DFT results

Compound, Symmetry, Method, Result
Mg8Pt, "I4/mmm, no. 139", r2SCAN, average Bader volume of Mg 13.5 Å^3; average Bader volume of Pt 63.2 Å^3
Ca2PdIn3, "Pmm2, no. 25", r2SCAN, average Bader volume of Ca 14.8 Å^3; average Bader volume of Pd 28.4 Å^3; average Bader volume of In 31.0 Å^3
Ca3Rh2Bi3, "Cmcm, no. 63", r2SCAN+rVV10, average Bader volume of Ca 14.9 Å^3; average Bader volume of Rh 26.9 Å^3; average Bader volume of Bi 34.1 Å^3
CaAg2ZnIn, "Imm2, no. 44", r2SCAN, average Bader volume of Ca 15.2 Å^3; average Bader volume of Ag 24.7 Å^3; average Bader volume of Zn 20.2 Å^3; average Bader volume of In 24.0 Å^3